Relaxed structures from a DFT study of an Al vacancy near the interface of Si3N4 on the polar faces of Al0.25Ga0.75N

They can include metastable forms and reference structures, such as a clean host or a free molecule. Learned potentials proposed many of the starting structures, and made any amorphous part.

A periodic cell (Al19Ga55H21N146Si50, net moment 1 μB), relaxed in r2SCAN:
291
Lattice="11.4786 0 0 -0.4415 11.4701 0 -0.3003 -0.2072 23.7841" pbc="T T T"
H 7.256 10.329 0.014
N 10.193 1.202 0.464
N 0.037 6.635 0.532
N 9.169 4.412 0.673
N 6.982 1.985 0.772
N 3.828 2.718 0.832
N 0.744 3.525 0.834
N 6.083 5.03 0.762
N 2.121 8.905 0.83
N 10.558 9.689 0.807
N 4.299 11.084 0.776
N 1.632 0.42 0.938
N 3.098 5.808 0.938
N 8.292 7.377 0.899
N 5.236 8.046 0.903
N 7.461 10.428 0.998
Ga 8.734 2.501 1.238
Al 0.397 1.679 1.345
Ga 10.127 7.866 1.311
Al 9.242 10.973 1.305
Ga 6.531 0.285 1.423
Ga 3.354 0.898 1.437
Ga 5.685 3.193 1.398
Ga 2.573 4.098 1.448
Ga 10.942 4.876 1.392
Ga 7.83 5.579 1.437
Al 4.763 6.273 1.447
Ga 1.786 7.056 1.36
Al 0.833 10.192 1.408
Ga 6.98 8.637 1.535
Ga 3.896 9.335 1.491
N 8.786 2.513 3.233
N 9.22 10.939 3.224
N 0.349 1.756 3.257
N 10.955 4.851 3.307
N 7.817 5.558 3.35
N 10.089 7.849 3.266
N 0.854 10.079 3.319
N 6.52 0.212 3.367
N 3.482 0.961 3.384
N 5.658 3.325 3.355
N 2.57 4.064 3.394
N 4.818 6.333 3.366
N 1.736 7.115 3.351
N 6.94 8.619 3.443
N 3.891 9.326 3.415
Ga 1.674 0.451 3.918
Ga 10.089 1.246 3.933
Ga 6.999 2.019 3.934
Ga 0.783 3.532 3.943
Al 3.037 5.833 3.919
Ga 10.537 9.649 3.921
Ga 3.896 2.762 3.988
Ga 9.195 4.289 3.971
Al 6.088 5.062 3.973
Ga -0.046 6.608 3.959
Ga 8.325 7.343 3.965
Al 5.21 8.083 4.008
Al 2.131 8.858 3.99
Ga 7.448 10.438 3.962
Ga 4.338 11.149 4.03
N 3.001 5.849 5.849
N 1.691 0.447 5.894
N 10.088 1.221 5.889
N 6.973 1.941 5.901
N 3.901 2.753 5.932
N 0.931 3.388 5.854
N 9.098 4.249 5.85
N 6.088 5.054 5.858
N 0.027 6.824 5.854
N 8.321 7.366 5.905
N 5.185 8.135 5.889
N 2.179 8.866 5.895
N 10.523 9.67 5.876
N 7.412 10.454 5.917
N 4.363 11.133 5.984
Al 6.539 0.212 6.529
Ga 8.763 2.508 6.504
Ga 5.682 3.263 6.526
Ga 2.589 4.073 6.542
Ga 7.887 5.552 6.487
Ga 4.778 6.326 6.518
Al 1.764 7.112 6.505
Ga 10.073 7.895 6.534
Ga 6.969 8.644 6.5
Al 3.899 9.376 6.523
Ga 0.826 10.135 6.545
Ga 9.194 10.923 6.54
Ga 3.448 0.968 6.56
Ga 0.36 1.706 6.572
N 6.534 0.21 8.436
N 7.82 5.558 8.43
N 1.74 7.097 8.386
N 6.944 8.624 8.448
N 3.924 9.33 8.415
N 3.421 1 8.528
N 0.417 1.685 8.538
N 8.755 2.487 8.454
N 5.636 3.283 8.491
N 2.624 4.005 8.496
N 4.825 6.317 8.48
N 10.099 7.915 8.473
N 0.845 10.183 8.523
N 9.208 10.914 8.495
N 11.005 4.785 8.71
Ga 9.159 4.294 9.006
Al 6.104 5.032 9.048
Ga -0.025 6.647 9.021
Ga 8.31 7.356 9.017
Al 5.223 8.09 9.032
Ga 10.083 1.232 9.118
Ga 6.979 1.991 9.09
Al 3.912 2.75 9.105
Ga 3.026 5.813 9.104
Ga 2.161 8.863 9.119
Ga 7.425 10.405 9.085
Ga 4.31 11.134 9.068
Al 1.722 0.441 9.173
Ga 0.888 3.469 9.164
Ga 10.555 9.698 9.192
N 9.19 4.309 10.948
N 6.129 5 10.944
N 8.343 7.381 10.926
N 5.211 8.086 10.92
N 3.908 2.76 11.006
N 2.967 5.837 11.048
N -0.013 6.65 10.953
N 7.431 10.409 11.048
N 4.264 11.047 11.009
N 1.69 0.447 11.098
N 10.071 1.291 11.061
N 7.04 1.977 11.064
N 2.183 8.804 11.084
N 0.831 3.477 11.163
N 10.558 9.754 11.212
Ga 10.97 4.863 11.515
Ga 6.465 0.166 11.593
Al 8.787 2.573 11.579
Ga 5.674 3.227 11.633
Ga 7.859 5.621 11.582
Ga 4.787 6.271 11.562
Ga 10.095 7.903 11.606
Ga 6.983 8.596 11.566
Al 3.931 9.267 11.612
Ga 3.478 0.965 11.715
Al 0.352 1.69 11.671
Al 1.676 7.07 11.683
Ga 2.615 4.052 11.797
Ga 9.129 11.022 11.763
Ga 0.944 10.112 11.874
H 0.221 1.477 13.246
H 3.718 1.124 13.293
N 6.094 0.009 13.425
N 8.944 2.944 13.384
N 10.794 5.201 13.446
N 8.075 5.769 13.497
N 5.011 6.111 13.458
N 9.992 7.817 13.498
N 6.979 8.283 13.453
N 1.395 7.149 13.552
N 4.058 8.694 13.56
N 5.579 3.143 13.73
N 2.958 4.278 13.665
N 9.022 -0.006 13.805
N 1.573 9.829 13.818
H 6.552 3.392 13.945
H -0.015 4.534 13.863
Si 9.15 4.565 13.932
Si 8.394 7.415 14.008
Si 5.489 7.62 14.047
H 4.26 9.628 13.955
Si -0.214 6.839 14.117
Si 4.561 4.657 14.218
H 0.447 2.647 14.297
Si 2.382 8.343 14.32
H 9.322 10.97 14.357
Si 5.606 1.344 14.451
Si 6.957 11.183 14.487
Si 8.84 1.721 14.566
N 0.552 3.389 15.001
N 7.262 1.385 15.147
Si 2.174 3.899 15.123
Si 0.894 10.604 15.111
N 1.525 0.806 15.378
N 10.668 10.648 15.533
N 9.204 4.321 15.6
N 3.371 2.738 15.711
N 8.463 7.856 15.715
N 4.658 0.464 15.772
N 10.096 1.837 15.769
N 5.687 7.656 15.758
N 6.587 10.177 15.791
N 4.711 4.837 15.949
N -0.384 6.791 15.868
Si 10.617 3.458 16.026
N 2.805 8.046 16.009
Si -0.101 0.808 16.138
Si 3.023 1.177 16.145
H 9.043 5.114 16.207
N 1.95 5.254 16.247
Si 7.034 8.588 16.298
Si 4.539 3.346 16.842
Si 9.804 7.584 16.75
Si 4.369 7.929 16.751
N 1.282 10.022 16.751
Si 5.267 10.864 16.781
H 6.426 2.069 16.929
Si 0.499 5.752 17.006
Si 3.442 5.395 17.056
Si -0.369 10.198 17.153
N 4.242 9.576 17.388
N 11.073 4.209 17.468
Si 2.506 9.165 17.455
N 5.698 2.368 17.584
H 6.81 6.045 17.69
N 2.592 1.351 17.792
N 10.297 8.916 17.794
N -0.148 0.315 17.863
N 9.397 6.432 17.942
N 6.852 0.122 18.034
N 4.053 6.703 17.954
N 7.081 8.767 18.011
N 3.491 4.005 18.056
H 2.034 0.615 18.197
N 0.605 6.747 18.442
H 8.746 2.137 18.496
Si 7.926 5.991 18.648
Si 7.369 10.36 18.738
Si 2.666 2.733 18.794
Si 10.059 3.885 18.907
Si 5.915 1.278 19.012
N 9.64 2.205 18.977
N 8.352 4.427 19.196
Si 10.566 6.511 19.225
N 2.104 8.849 19.191
Si 10.358 0.684 19.277
N 8.975 10.67 19.361
Si 10.108 9.296 19.498
Si 6.498 8.125 19.575
Si 4.271 6.278 19.677
N 4.975 -0.061 19.811
N 1.291 3.027 19.821
Si 1.603 7.268 19.795
N 10.927 4.977 19.932
N 3.805 2.305 19.982
N 5.422 4.904 20.017
N 2.562 5.86 20.13
N 7.496 6.862 20.101
N 4.89 7.924 20.128
N 6.395 2.479 20.233
N 9.899 7.77 20.17
N 6.635 9.755 20.175
Si 7.107 4.047 20.294
N 2.138 0.319 20.365
Si 1.714 10.064 20.437
Si 1.122 4.653 20.469
N -0.031 9.889 20.454
Si 4.89 3.373 20.612
Si 3.77 0.744 20.651
Si 4.778 9.739 20.659
Si 1.122 1.597 20.908
N 10.982 0.936 20.996
H -0.392 10.703 20.968
Si 8.693 7.374 21.321
N 0.703 7.37 21.415
H 0.163 8.234 21.373
N 3.134 9.879 21.532
Si 7.258 10.096 21.772
N 8.361 0.286 22.009
N 7.343 4.325 22.032
N 0.772 4.831 22.182
N 9.544 6.03 22.212
N 8.206 8.75 22.172
H 7.556 0.832 22.342
N 4.068 0.945 22.33
N 4.501 3.651 22.267
N 5.527 10.15 22.263
Si 9.801 1.259 22.372
N 1.662 2.297 22.394
N 10.103 3.039 22.372
H 5.466 6.144 22.39
Si -0.166 6.244 22.498
Si 8.953 4.407 22.685
Si 5.759 4.754 22.795
Si 4.046 10.831 22.811
Si 3.418 2.415 22.896
Si 0.364 3.352 22.894
H 1.897 8.684 23.593
H 10.21 9.465 23.567
H 7.929 7.333 23.673
H 4.965 7.898 23.666

A periodic cell (Al19Ga55H21N146Si50, charge +2, net moment 1 μB), relaxed in r2SCAN:
291
Lattice="11.4786 0 0 -0.4415 11.4701 0 -0.3003 -0.2072 23.7841" pbc="T T T"
H 7.274 10.312 0.019
N 10.202 1.192 0.486
N 0.044 6.613 0.559
N 9.188 4.402 0.696
N 7.015 1.978 0.821
N 3.844 2.704 0.837
N 0.761 3.507 0.845
N 6.103 5.023 0.782
N 2.128 8.871 0.85
N 10.563 9.657 0.829
N 4.314 11.066 0.777
N 8.311 7.354 0.945
N 5.245 8.03 0.912
N 1.646 0.394 0.967
N 3.1 5.795 1.038
N 7.471 10.414 1.006
Ga 8.767 2.498 1.242
Al 0.41 1.657 1.321
Ga 10.146 7.835 1.345
Al 9.253 10.956 1.3
Ga 6.543 0.268 1.417
Ga 3.379 0.876 1.418
Ga 5.702 3.186 1.391
Ga 2.588 4.066 1.436
Ga 10.964 4.86 1.386
Ga 1.771 7.036 1.397
Al 0.841 10.16 1.403
Ga 7.85 5.553 1.466
Al 4.784 6.261 1.461
Ga 6.989 8.626 1.53
Ga 3.904 9.319 1.488
N 9.237 10.924 3.231
N 0.377 1.715 3.269
N 8.824 2.541 3.298
N 11.012 4.796 3.328
N 10.114 7.802 3.327
N 0.862 10.044 3.32
N 6.539 0.209 3.375
N 3.509 0.933 3.372
N 5.681 3.318 3.359
N 2.596 4.023 3.424
N 7.865 5.527 3.41
N 4.842 6.316 3.389
N 1.703 7.074 3.424
N 6.945 8.612 3.446
N 3.886 9.3 3.423
Ga 1.714 0.402 3.883
Ga 10.103 1.225 3.924
Ga 7.024 2.018 3.919
Ga 0.841 3.465 3.867
Al 3.052 5.812 3.895
Ga 10.551 9.627 3.923
Ga 3.942 2.717 3.968
Ga 9.272 4.306 3.994
Al 6.111 5.046 3.98
Ga -0.057 6.537 4.032
Ga 8.322 7.349 3.978
Al 5.217 8.072 4.009
Al 2.127 8.825 4
Ga 7.46 10.431 3.957
Ga 4.359 11.123 4.022
N 2.981 5.801 5.836
N 1.732 0.412 5.865
N 10.142 1.252 5.88
N 7.065 2.003 5.901
N 3.946 2.715 5.912
N 6.141 5.046 5.866
N 8.291 7.408 5.912
N 5.172 8.125 5.889
N 2.123 8.782 5.904
N 10.535 9.628 5.879
N 7.432 10.479 5.911
N 9.459 4.492 6.034
N 4.388 11.114 5.976
N -0.199 6.362 6.064
Al 6.568 0.237 6.525
Ga 0.427 1.635 6.541
Ga 8.848 2.535 6.538
Ga 5.72 3.265 6.543
Ga 2.693 4.028 6.514
Ga 7.874 5.639 6.535
Ga 4.787 6.323 6.52
Al 1.696 7.014 6.519
Ga 6.942 8.683 6.511
Al 3.873 9.35 6.522
Ga 9.212 10.911 6.545
Ga 3.482 0.935 6.559
N 10.861 4.939 6.576
Ga 10.034 7.883 6.566
Ga 0.825 10.101 6.558
N 10.883 4.901 8.114
N 6.53 0.24 8.422
N 8.755 2.532 8.448
N 2.593 4.016 8.434
N 7.779 5.602 8.444
N 1.703 7.099 8.378
N 6.917 8.658 8.447
N 3.9 9.339 8.404
N 3.417 1.008 8.508
N 0.409 1.725 8.473
N 5.618 3.3 8.485
N 4.8 6.328 8.468
N 10.063 7.962 8.483
N 0.83 10.203 8.514
N 9.202 10.943 8.484
Ga 0.815 3.547 9.025
Ga 9.144 4.355 8.977
Ga -0.079 6.665 8.98
Ga 8.277 7.402 9.041
Al 5.2 8.108 9.037
Ga 10.071 1.255 9.109
Ga 6.967 2.013 9.097
Al 3.893 2.752 9.101
Al 6.075 5.05 9.066
Ga 3.004 5.834 9.095
Ga 2.142 8.873 9.12
Ga 7.413 10.434 9.094
Ga 4.308 11.14 9.068
Al 1.723 0.459 9.162
Ga 10.543 9.731 9.213
N 9.202 4.336 10.891
N 6.115 5.012 10.946
N -0.036 6.645 10.895
N 8.325 7.403 10.93
N 5.195 8.1 10.914
N 10.064 1.31 11.035
N 3.888 2.778 10.986
N 0.794 3.532 11.019
N 2.953 5.851 11.023
N 7.421 10.431 11.044
N 4.253 11.063 10.999
N 1.669 0.468 11.064
N 7.032 2.001 11.052
N 2.166 8.818 11.072
N 10.546 9.771 11.211
Ga 10.956 4.885 11.515
Ga 6.453 0.187 11.597
Al 0.348 1.739 11.61
Al 8.783 2.601 11.558
Ga 5.656 3.24 11.641
Ga 7.85 5.637 11.577
Ga 4.772 6.288 11.567
Ga 10.084 7.914 11.601
Ga 6.965 8.618 11.576
Al 3.916 9.282 11.617
Ga 3.456 0.978 11.71
Al 1.653 7.081 11.662
Ga 2.591 4.07 11.767
Ga 9.118 11.043 11.775
Ga 0.933 10.131 11.879
H 0.27 1.607 13.19
H 3.642 1.119 13.275
N 6.089 0.032 13.422
N 8.943 2.96 13.36
N 10.793 5.205 13.431
N 6.97 8.289 13.45
N 8.072 5.776 13.482
N 4.991 6.122 13.453
N 1.384 7.161 13.528
N 9.987 7.82 13.485
N 2.938 4.279 13.641
N 4.049 8.707 13.552
N 5.568 3.151 13.719
N 9.025 0.007 13.789
N 1.563 9.841 13.804
H 6.539 3.411 13.933
H -0.019 4.538 13.862
Si 9.145 4.575 13.927
Si 8.388 7.423 14.005
Si 5.479 7.63 14.049
H 4.249 9.639 13.957
Si -0.218 6.847 14.114
Si 4.541 4.664 14.21
H 0.44 2.671 14.292
Si 2.374 8.351 14.312
H 9.323 10.986 14.351
Si 5.62 1.361 14.467
Si 6.958 11.194 14.483
Si 8.844 1.74 14.553
N 0.544 3.411 14.998
N 7.272 1.4 15.143
Si 2.167 3.908 15.118
Si 0.889 10.615 15.104
N 1.52 0.818 15.369
N 10.662 10.658 15.523
N 9.2 4.329 15.591
N 3.369 2.749 15.701
N 8.46 7.859 15.708
N 4.661 0.48 15.768
N 10.096 1.849 15.754
N 5.683 7.664 15.755
N 6.588 10.186 15.783
N 4.703 4.844 15.939
N -0.387 6.794 15.862
Si 10.614 3.469 16.028
N 2.8 8.054 15.998
Si -0.105 0.817 16.133
Si 3.019 1.189 16.139
H 9.019 5.114 16.203
N 1.948 5.263 16.242
Si 7.033 8.596 16.294
Si 9.801 7.587 16.748
Si 4.364 7.936 16.747
N 1.276 10.029 16.741
Si 4.538 3.353 16.84
Si 5.266 10.871 16.778
H 6.434 2.086 16.938
Si 0.498 5.757 17.004
Si 3.439 5.401 17.053
Si -0.376 10.204 17.144
Si 2.501 9.175 17.447
N 4.237 9.585 17.38
N 11.07 4.215 17.471
N 5.699 2.379 17.587
H 6.806 6.048 17.701
N 2.596 1.359 17.79
N 10.296 8.919 17.79
N -0.151 0.322 17.855
N 9.396 6.437 17.941
N 6.855 0.126 18.03
N 4.049 6.709 17.952
N 7.083 8.772 18.006
N 3.492 4.011 18.056
H 2.038 0.62 18.191
N 0.605 6.75 18.442
H 8.747 2.144 18.504
Si 7.927 5.995 18.652
Si 7.374 10.364 18.734
Si 2.67 2.739 18.795
Si 10.063 3.889 18.913
Si 5.923 1.281 19.011
N 9.641 2.209 18.985
N 8.357 4.433 19.204
Si 10.566 6.514 19.224
N 2.106 8.854 19.187
Si 10.359 0.686 19.27
N 8.98 10.673 19.363
Si 10.113 9.298 19.495
Si 6.503 8.127 19.57
Si 4.273 6.285 19.675
N 4.984 -0.057 19.816
N 1.294 3.03 19.828
Si 1.606 7.273 19.791
N 10.93 4.982 19.942
N 3.799 2.314 19.998
N 5.426 4.912 20.033
N 2.563 5.864 20.134
N 7.501 6.867 20.108
N 4.895 7.928 20.125
N 6.398 2.482 20.239
N 9.904 7.772 20.176
N 6.644 9.756 20.175
Si 7.111 4.049 20.297
N 2.145 0.32 20.368
Si 1.718 10.065 20.434
Si 1.129 4.659 20.468
N -0.026 9.89 20.454
Si 4.894 3.377 20.616
Si 3.777 0.746 20.651
Si 4.786 9.736 20.654
Si 1.13 1.597 20.905
N 10.988 0.94 20.998
H -0.388 10.699 20.973
Si 8.696 7.381 21.325
N 0.708 7.374 21.429
H 0.163 8.237 21.383
N 3.141 9.874 21.532
Si 7.265 10.091 21.771
N 8.37 0.284 22.016
N 7.354 4.321 22.046
N 0.784 4.83 22.195
N 9.551 6.034 22.233
N 8.213 8.748 22.195
H 7.559 0.84 22.314
N 4.077 0.937 22.338
N 4.516 3.65 22.283
N 5.538 10.143 22.267
Si 9.808 1.257 22.352
N 1.669 2.288 22.405
N 10.112 3.036 22.393
H 5.477 6.148 22.416
Si -0.159 6.242 22.494
Si 8.963 4.409 22.689
Si 5.775 4.754 22.799
Si 4.054 10.817 22.801
Si 3.431 2.409 22.89
Si 0.375 3.347 22.892
H 1.898 8.624 23.611
H 10.193 9.41 23.588
H 7.963 7.291 23.713
H 4.973 7.878 23.674

A periodic cell (Al19Ga55H21N146Si50, charge -1, net moment 2 μB), relaxed in r2SCAN:
291
Lattice="11.4786 0 0 -0.4415 11.4701 0 -0.3003 -0.2072 23.7841" pbc="T T T"
H 7.269 10.317 0.012
N 10.196 1.196 0.461
N 0.041 6.632 0.531
N 9.171 4.409 0.672
N 6.983 1.98 0.761
N 3.83 2.714 0.832
N 0.745 3.523 0.834
N 6.087 5.025 0.762
N 2.123 8.899 0.832
N 10.561 9.681 0.812
N 4.3 11.08 0.773
N 1.634 0.415 0.932
N 3.103 5.806 0.913
N 8.301 7.373 0.902
N 5.241 8.042 0.902
N 7.466 10.423 0.997
Ga 8.732 2.498 1.247
Ga 10.137 7.858 1.335
Al 9.248 10.965 1.313
Ga 6.536 0.281 1.424
Ga 3.353 0.894 1.443
Al 0.401 1.676 1.35
Ga 5.689 3.188 1.403
Ga 10.945 4.876 1.409
Ga 7.835 5.576 1.445
Al 4.759 6.269 1.448
Ga 1.792 7.047 1.378
Al 0.837 10.187 1.414
Ga 2.579 4.105 1.452
Ga 6.986 8.63 1.541
Ga 3.898 9.329 1.494
N 8.786 2.506 3.23
N 9.223 10.934 3.225
N 0.351 1.752 3.258
N 10.956 4.85 3.313
N 10.097 7.84 3.277
N 0.857 10.076 3.321
N 6.522 0.207 3.364
N 3.483 0.959 3.385
N 5.66 3.322 3.355
N 2.572 4.064 3.393
N 7.818 5.554 3.351
N 4.819 6.33 3.364
N 1.742 7.11 3.351
N 6.944 8.614 3.445
N 3.895 9.323 3.414
Ga 1.673 0.447 3.925
Ga 10.089 1.243 3.937
Ga 7 2.015 3.941
Ga 0.779 3.537 3.947
Al 3.035 5.836 3.929
Ga 10.541 9.637 3.936
Ga 3.895 2.763 3.991
Ga 9.199 4.284 3.993
Al 6.091 5.061 3.978
Ga -0.036 6.603 4.046
Ga 8.335 7.338 3.976
Al 5.213 8.079 4.011
Al 2.132 8.849 3.999
Ga 7.451 10.434 3.966
Ga 4.339 11.145 4.033
N 1.69 0.446 5.896
N 10.08 1.219 5.89
N 6.956 1.926 5.903
N 3.897 2.755 5.934
N 0.942 3.372 5.855
N 9.073 4.222 5.856
N 6.079 5.056 5.861
N 3.001 5.857 5.851
N 0.032 6.758 5.907
N 8.329 7.361 5.909
N 5.192 8.136 5.891
N 2.197 8.88 5.897
N 10.518 9.676 5.883
N 7.41 10.451 5.919
N 4.362 11.134 5.985
Al 6.536 0.204 6.531
Ga 8.748 2.505 6.499
Ga 5.681 3.264 6.521
Ga 2.586 4.086 6.538
Ga 7.896 5.54 6.48
Ga 4.772 6.328 6.515
Al 1.717 7.115 6.487
Ga 10.125 7.853 6.514
Ga 6.982 8.634 6.497
Al 3.902 9.375 6.524
Ga 0.825 10.123 6.537
Ga 9.198 10.916 6.536
Ga 3.446 0.969 6.557
Ga 0.352 1.701 6.572
N 6.533 0.208 8.44
N 7.821 5.558 8.43
N 1.749 7.106 8.387
N 6.946 8.623 8.449
N 3.93 9.333 8.419
N 3.421 1.001 8.529
N 0.416 1.682 8.539
N 8.751 2.483 8.456
N 5.636 3.282 8.491
N 2.626 4.009 8.494
N 4.827 6.319 8.482
N 10.1 7.919 8.472
N 0.848 10.186 8.523
N 9.208 10.915 8.496
N 11.008 4.782 8.678
Ga 9.175 4.297 8.982
Al 6.108 5.035 9.039
Ga -0.025 6.632 8.982
Ga 8.32 7.355 9.003
Al 5.226 8.09 9.027
Ga 10.081 1.233 9.111
Ga 6.98 1.992 9.084
Al 3.91 2.755 9.098
Ga 0.878 3.481 9.138
Ga 3.023 5.821 9.093
Ga 2.161 8.861 9.109
Ga 7.428 10.402 9.078
Ga 4.31 11.135 9.063
Al 1.721 0.442 9.168
Ga 10.557 9.69 9.176
N 9.186 4.308 10.939
N 6.128 5.001 10.94
N -0.012 6.655 10.938
N 8.344 7.381 10.92
N 5.212 8.087 10.919
N 3.907 2.763 11.003
N 2.967 5.84 11.044
N 7.432 10.408 11.046
N 4.264 11.049 11.009
N 1.694 0.451 11.102
N 10.072 1.292 11.059
N 7.039 1.976 11.064
N 2.184 8.808 11.084
N 0.83 3.481 11.152
N 10.56 9.756 11.209
Ga 10.968 4.869 11.486
Ga 6.468 0.164 11.586
Al 8.787 2.576 11.568
Ga 5.675 3.23 11.623
Ga 7.863 5.619 11.567
Ga 4.786 6.271 11.552
Ga 10.1 7.9 11.59
Ga 6.986 8.594 11.557
Al 3.93 9.268 11.604
Ga 3.483 0.969 11.707
Al 0.353 1.698 11.661
Al 1.671 7.072 11.669
Ga 9.133 11.021 11.748
Ga 2.609 4.056 11.783
Ga 0.943 10.114 11.862
H 0.223 1.491 13.239
H 3.761 1.137 13.294
N 6.091 -0.003 13.419
N 8.942 2.942 13.378
N 10.793 5.201 13.433
N 6.978 8.283 13.449
N 8.074 5.769 13.489
N 5.008 6.11 13.454
N 1.395 7.149 13.546
N 9.991 7.817 13.49
N 4.057 8.692 13.558
N 5.576 3.144 13.724
N 2.956 4.275 13.658
N 9.017 -0.004 13.804
H -0.013 4.533 13.841
N 1.574 9.83 13.817
H 6.549 3.39 13.942
Si 9.151 4.565 13.918
H 4.261 9.627 13.95
Si 8.394 7.413 13.998
Si 5.488 7.619 14.04
Si -0.216 6.837 14.105
Si 4.558 4.655 14.209
H 0.443 2.648 14.286
Si 2.381 8.342 14.313
Si 5.589 1.337 14.431
H 9.317 10.971 14.351
Si 6.953 11.183 14.482
Si 8.832 1.72 14.558
N 0.55 3.386 14.996
N 7.251 1.385 15.136
Si 2.171 3.897 15.115
Si 0.893 10.602 15.108
N 1.521 0.804 15.375
N 10.667 10.647 15.531
N 9.203 4.323 15.589
N 3.366 2.735 15.706
N 8.462 7.855 15.709
N 4.652 0.459 15.767
N 10.089 1.836 15.764
N 5.686 7.654 15.754
N 6.586 10.177 15.788
N 4.708 4.834 15.943
N -0.385 6.789 15.862
Si 10.614 3.458 16.017
N 2.803 8.044 16.006
Si -0.107 0.808 16.132
Si 3.019 1.175 16.141
H 9.044 5.118 16.193
N 1.948 5.251 16.243
Si 7.034 8.587 16.291
Si 9.804 7.582 16.743
Si 4.367 7.927 16.746
Si 4.536 3.343 16.835
N 1.281 10.022 16.751
Si 5.264 10.863 16.775
H 6.418 2.062 16.917
Si 0.497 5.75 16.999
Si 3.441 5.392 17.05
Si -0.371 10.199 17.151
N 4.241 9.574 17.385
N 11.069 4.207 17.46
Si 2.504 9.162 17.451
N 5.694 2.365 17.576
H 6.81 6.044 17.685
N 2.589 1.35 17.788
N 10.296 8.915 17.789
N -0.151 0.316 17.859
N 9.397 6.432 17.937
N 4.052 6.7 17.949
N 6.849 0.121 18.029
N 7.081 8.766 18.006
N 3.489 4.003 18.05
H 2.03 0.615 18.194
N 0.604 6.745 18.436
H 8.744 2.135 18.492
Si 7.925 5.99 18.643
Si 7.367 10.359 18.733
Si 2.667 2.732 18.791
Si 10.057 3.884 18.9
Si 5.911 1.278 19.007
N 9.638 2.203 18.973
N 8.35 4.426 19.189
Si 10.566 6.509 19.221
N 2.103 8.846 19.187
Si 10.357 0.684 19.277
N 8.974 10.669 19.357
Si 10.106 9.294 19.493
Si 6.498 8.124 19.571
Si 4.271 6.276 19.673
N 4.973 -0.062 19.806
N 1.292 3.025 19.818
Si 1.601 7.265 19.793
N 10.926 4.974 19.924
N 3.808 2.302 19.975
N 5.421 4.902 20.01
N 2.561 5.857 20.125
N 7.496 6.86 20.096
N 4.89 7.922 20.122
N 6.396 2.478 20.226
N 9.898 7.768 20.165
N 6.634 9.754 20.17
Si 7.108 4.045 20.293
N 2.136 0.318 20.361
N -0.032 9.888 20.447
Si 1.714 10.062 20.433
Si 1.118 4.65 20.468
Si 3.769 0.742 20.65
Si 4.89 3.371 20.61
Si 4.777 9.739 20.656
Si 1.121 1.595 20.908
N 10.982 0.933 20.993
H -0.392 10.703 20.961
Si 8.694 7.371 21.32
N 0.702 7.365 21.409
H 0.161 8.229 21.369
N 3.134 9.878 21.526
Si 7.257 10.096 21.77
N 8.36 0.285 22.007
N 7.345 4.322 22.029
N 0.769 4.827 22.178
N 9.545 6.028 22.207
N 8.206 8.749 22.162
N 4.068 0.942 22.326
N 4.503 3.647 22.263
N 5.525 10.149 22.256
H 7.56 0.824 22.36
Si 9.802 1.255 22.38
N 1.663 2.297 22.391
N 10.104 3.035 22.369
H 5.469 6.136 22.385
Si -0.164 6.241 22.506
Si 8.954 4.404 22.689
Si 5.761 4.749 22.799
Si 4.045 10.829 22.813
Si 3.42 2.413 22.899
Si 0.364 3.35 22.898
H 1.897 8.674 23.595
H 10.214 9.453 23.573
H 7.942 7.326 23.677
H 4.97 7.892 23.666
